DFT results

Q: What does r2SCAN+rVV10 give for the (010) surface of NaNbS6 (Cc)?
A: The surface energy is 0.24 J/m².

Q: What does DFT-r2SCAN give for Fe5Co3 (Im-3m)?
A: The density is 8.30 g/cm³, the energy above competing phases is -1 meV/atom, the cohesive energy is 4.87 eV/atom and the states at Fermi level is 0.24 per eV per atom.

Task: estimate the G₀W₀@HSE06 result for GaNb3O9 (C2/c, #15).
Answer: least direct gap by G0W0 from HSE06 6.24 eV and excess of the least direct gap over the band gap by G0W0 from HSE06 0.12 eV

Q: What does DFT-r2SCAN give for CaZnF4 (Cmc2_1, #36)?
A: The net moment is 0.00 μB per atom.

Q: What does r2SCAN+U give for orthorhombic perovskite NdScO3?
A: The bulk modulus is 174 GPa.

Q: What does DFT-HSE06 give for RhSbS (P2_13, #198)?
A: The computed least direct gap is 1.83 eV and the computed band gap with spin-orbit coupling is 1.45 eV.

Q: What does DFT-r2SCAN give for the (130) surface plane of Mn5Co6Al (Cmmm, #65)?
A: The surface energy is 2.25 J/m².

Q: What does r2SCAN+U give for Na5Ni9O16 (P2/m, #10)?
A: The energy of formation is -1.22 eV per atom.

Task: estimate the DFT-r2SCAN result for the (211) surface of Nb3Zn3N (Fd-3m).
Answer: surface energy 2.18 J/m²

Q: What does DFT-r2SCAN give for CdCN2 (R-3m, #166)?
A: The bulk modulus is 99 GPa.

Q: What does r2SCAN, static, by perturbation theory give for Zn2GeS4 (I-42m)?
A: The powder's static d is 15.13 pm/V and the largest static d for like polarisations is 20.67 pm/V.

Task: estimate the PBEsol+DMFT at 600 K with a fixed double counting, paramagnetic result for Ti5Sn (P21/m) (double counting: fixed, bands: pbesol, kelvin: 600).
Answer: paramagnet's gap by DMFT 0.0 eV, mass enhancement by DMFT 1.27, electronic heat capacity coefficient γ by DMFT, per formula unit 17.2 mJ/(mol K²), paramagnet's largest lasting local moment along one axis by DMFT 0.26 μB and largest instantaneous local moment along one axis by DMFT 1.71 μB

Task: estimate the DFT-r2SCAN result for AgMgGaTe3 (Cc).
Answer: energy of formation -0.56 eV per atom

Q: What does PBEsol+DMFT at 600 K with J = 0.3 eV and a fixed double counting give for Mn3Co8Si5 (Pm-3m) (j: 0.3, double counting: fixed, bands: pbesol, kelvin: 600)?
A: The magnetic ions' share of the states at the poorer edge of the gap by DMFT, taken as 0 if there is no gap or a wide band sets it is 0.00 %.

Task: estimate the DFT-HSE06 result for β-Ca3N2.
Answer: computed least direct gap 1.86 eV
As measured, Ca3N2 (α, anti-bixbyite, Ia-3) has a band gap of 1.55 eV.

Q: What does r2SCAN+rVV10 give for Cu3TaTe4 (P-43m, #215)?
A: The net moment is 0.00 μB per atom.

Task: estimate the DFT-r2SCAN result for CaRhIn2 (Pnma, #62).
Answer: shear modulus 33 GPa and Young's modulus 85.9 GPa

Task: estimate the DFT-r2SCAN result for BaPtSi3 (I4mm, #107).
Answer: energy of formation -0.64 eV per atom

Q: What does DFT-r2SCAN give for Sr2ScF7 (P2_1/c, #14)?
A: The shear modulus is 38 GPa and the Young's modulus is 98 GPa.

Task: estimate the DFT-r2SCAN result for V5Te4 (C2/m).
Answer: energy of formation -0.54 eV per atom

Q: What does DFT-r2SCAN give for BaNiO2 (Cmcm, #63)?
A: The electronic permittivity by r2SCAN is 5.18.

Task: estimate the a test of r2SCAN's magnetic order (no splitting calculated) result for KNa2FeO3 (Pnma) (remark: not an altermagnet).
Answer: mean altermagnetic splitting in HSE06 0.000 eV

Task: estimate the DFT-r2SCAN result for Hf2TaGe2 (P4/mbm, #127).
Answer: shear modulus 104 GPa and Young's modulus 257 GPa

Q: What does DFT-r2SCAN give for the (11-22) surface plane of Ti5Sn3 (P6_3/mcm, #193)?
A: The work function is 4.04 eV.